According to HSE06 hybrid DFT, rhombohedral KScIn<sub>2</sub>Br<sub>6</sub> (R3, no. 146) (R3-ordered, unlike-pair fraction 60%) (remark: doubtful: a label or description may not fit the structure that was computed) has a total energy with respect to the R3 configuration with 100% unlike-atom pairs of 1.315 meV/atom.
According to r2SCAN meta-GGA, tetragonal BaTa<sub>4</sub>C<sub>6</sub> (P4/mmm, no. 123) (+2% axial strain in the [110] direction) has an electronic density of states near the Fermi level (within about 0.4 eV) of 0.487 states/eV per atom, a strain energy E<sub>s</sub> of 1.426 meV/atom and a tension-positive uniaxial stress of 1.428 GPa.
In experiments on Cu2MnSnS4 (tetragonal, I-42m), the density is 4.343 g/cm³ (X-ray density). At the GGA-PBEsol level, orthorhombic copper manganese tin sulfide (Cu<sub>2</sub>MnSnS<sub>4</sub>) (Fmm2, no. 42) shows a crystal density of 4.545 g/cm^3, a mean NN distance of 2.304 Å, an a of 7.652 Å, a unit-cell parameter b of 7.659 Å, a unit-cell edge length c of 10.70 Å and a mean distance d<sub>avg</sub> of the 4 nearest atoms from the Sn site of 2.452 Å.
At the PET-OMat-S (machine-learned potential) level, Hg2Zn3S2Se3 (Imm2) (remark: without LO-TO splitting) shows a highest Γ-point phonon frequency of 278 cm-1.